At the r²SCAN level, Ir7Ni3 (space group C2/m, No. 12) ((001)-plane biaxial strain: +2.25%) shows a DOS within ~0.2 eV of EF of 1.050 states/eV per atom, a spin polarization ratio near the Fermi energy of -10.23 % and a maximum local spin moment of 0.800 μB.
According to vdW-DF2, La3Cu3Sb4 (space group I-43d, No. 220) ((110)-plane biaxial strain: +1.5%) has a strong optical absorption onset E_onset at 10 μm⁻¹ of 1.047 eV, a reflectance R at λ = 589 nm of 57.89 %, a real part of the complex refractive index at 589 nm of 4.062, an imaginary refractive index (589 nm) of 3.600, a real part of the complex refractive index at 193 nm of 1.014 and an imaginary refractive index (193 nm) of 2.013.
According to TASK, Sr2UNiO6 (space group Fm-3m, No. 225) has a calculated energy band gap of 1.05 eV.
According to SevenNet-0 (machine-learned potential), NiAg2Mn2O6 (space group R3) (at 4 GPa) has an average volume per atom of 11.6 Å³ per atom.